PBE run on monoclinic intermetallic TaW2Mo (space group P2/m, No. 10), +2% uniaxial deformation along [010], cell otherwise fixed finished: density of states within about 0.2 eV of the Fermi level = 0.387 states/eV per atom, mean Fermi velocity = 7.347 10⁵ m/s, energy relative to the unstrained cell = 8.103 meV/atom, uniaxial stress, positive in tension = 7.976 GPa
PBEsol run on Fe2Mn3Ni3 (space group P-4m2), on the lattice of Fe2Pt3Ni3 finished: density of states within about 0.2 eV of the Fermi level = 0.984 states/eV per atom, spin polarisation near the Fermi level = -46.64 %, largest spin moment on one atom = 3.455 μB
r²SCAN run on orthorhombic TaNb2C3 (tantalum niobium carbide) (space group Immm, No. 71), +1.5% equibiaxial strain in (001) finished: density of states within about 0.2 eV of the Fermi level = 0.338 states/eV per atom
PW91 run on rock-salt lanthanum monosulfide (space group Fm-3m, No. 225) finished: density of states within about 0.2 eV of the Fermi level = 0.577 states/eV per atom, mean Fermi velocity = 7.000 10⁵ m/s, shear modulus (Hill average) = 39.60 GPa, Young's modulus (Hill average) = 102.0 GPa, elastic constant C11 = 192.4 GPa, elastic constant C12 = 24.17 GPa
PBEsol run on Y2Pd2Pb (space group P4/mbm) (remark: doubtful) finished: density of states within about 0.2 eV of the Fermi level = 0.561 states/eV per atom
LDA run on trigonal SnNbS3Se (space group P3m1, No. 156) finished: density of states within about 0.2 eV of the Fermi level = 0.367 states/eV per atom
PBEsol run on α-iron, +2.4% uniaxial deformation along [001], cell otherwise fixed finished: density of states within about 0.2 eV of the Fermi level = 0.965 states/eV per atom, mean Fermi velocity = 4.044 10⁵ m/s, spin polarisation near the Fermi level = 45.50 %, largest spin moment on one atom = 2.114 μB [expt.: unstrained Fe (bcc, Im-3m): ordered moment = 2.2 μB (for Fe, 0 K, neutron diffraction)]
PBEsol+U run on rhombohedral CoPdOSe (space group R3m, No. 160) finished: density of states within about 0.2 eV of the Fermi level = 0.438 states/eV per atom, mean Fermi velocity = 3.269 10⁵ m/s
WC run on trigonal Cu2AsBr (space group P3m1, No. 156) finished: density of states within about 0.2 eV of the Fermi level = 0.327 states/eV per atom, mean Fermi velocity = 5.350 10⁵ m/s
LDA run on AgBSi (space group P63/mmc), at 10 GPa finished: density of states within about 0.2 eV of the Fermi level = 0.145 states/eV per atom
optB88-vdW run on tetragonal CdSnTe2 (cadmium tin telluride) (space group P4mm, No. 99) finished: density of states within about 0.2 eV of the Fermi level = 0.373 states/eV per atom, mean Fermi velocity = 4.447 10⁵ m/s
PBE+D3(BJ) run on hexagonal MoPtS4 (molybdenum platinum sulfide) (space group P-6m2, No. 187) finished: density of states within about 0.2 eV of the Fermi level = 0.528 states/eV per atom
RPBE run on B2 RuHf (space group Pm-3m, No. 221) finished: density of states within about 0.2 eV of the Fermi level = 0.234 states/eV per atom, mean Fermi velocity = 6.601 10⁵ m/s, shear modulus (Hill average) = 93.55 GPa, Young's modulus (Hill average) = 240.4 GPa, elastic constant C11 = 352.1 GPa, elastic constant C12 = 103.7 GPa
revPBE run on tetragonal CuS (copper(II) sulfide) (space group P42/mmc, No. 131), +3% equibiaxial strain in (001) finished: density of states within about 0.2 eV of the Fermi level = 0.430 states/eV per atom, mean Fermi velocity = 5.793 10⁵ m/s, energy relative to the unstrained cell = 8.890 meV/atom, mean in-plane stress, positive in tension = 2.411 GPa
rev-vdW-DF2 run on orthorhombic VWN2 (vanadium tungsten nitride) (space group Imm2, No. 44), +2% equibiaxial strain in (010) finished: density of states within about 0.2 eV of the Fermi level = 0.534 states/eV per atom, mean Fermi velocity = 3.642 10⁵ m/s
PBE run on Ge3C (space group P3m1) finished: density of states within about 0.2 eV of the Fermi level = 0.093 states/eV per atom, shear modulus (Hill average) = 54.98 GPa, Young's modulus (Hill average) = 135.6 GPa, elastic constant C11 = 149.6 GPa, elastic constant C12 = 50.52 GPa, elastic constant C13 = 38.65 GPa
PBEsol run on tetragonal Al4N2AsSb (space group P-42m, No. 111) finished: density of states within about 0.2 eV of the Fermi level = 0.271 states/eV per atom
LDA run on tetragonal WS2 (tungsten disulfide) (space group P42/mnm, No. 136) finished: density of states within about 0.2 eV of the Fermi level = 0.534 states/eV per atom
PBE run on orthorhombic TiTaGe2 (titanium tantalum germanide) (space group Pmm2, No. 25) finished: density of states within about 0.2 eV of the Fermi level = 0.448 states/eV per atom, mean Fermi velocity = 5.746 10⁵ m/s
WC run on hexagonal ordered Si0.5Ge0.5 (space group P63/mmc, No. 194) finished: density of states within about 0.2 eV of the Fermi level = 0.363 states/eV per atom, mean Fermi velocity = 11.36 10⁵ m/s, energy relative to the R-3m structure = 279.9 meV/atom
r²SCAN run on MoAl3 (space group I4/mmm) finished: density of states within about 0.2 eV of the Fermi level = 0.667 states/eV per atom, mean Fermi velocity = 3.602 10⁵ m/s, elastic constant C11 = 168.9 GPa, elastic constant C12 = 195.7 GPa, elastic constant C13 = 86.45 GPa, elastic constant C33 = 278.8 GPa
LAK run on tetragonal HfZr2TaN4 (hafnium zirconium tantalum nitride) (space group P4mm, No. 99) finished: density of states within about 0.2 eV of the Fermi level = 0.329 states/eV per atom
LDA run on orthorhombic intermetallic NbMoPt2 (space group Pmm2, No. 25) finished: density of states within about 0.2 eV of the Fermi level = 0.515 states/eV per atom, mean Fermi velocity = 5.071 10⁵ m/s
r²SCAN run on hexagonal intermetallic YPtMg (space group P-62m, No. 189) finished: density of states within about 0.2 eV of the Fermi level = 0.706 states/eV per atom